formula, space group, functional, enthalpy of formation [eV/atom]
Hf3Co2Rh, Cmmm, DFT-r2SCAN, -0.57
IrSr6Ba2, #225, DFT-r2SCAN, -0.12
Mg3Ga8, Immm, DFT-r2SCAN, -0.04
ScCo2Sn, Fm-3m, DFT-r2SCAN, -0.36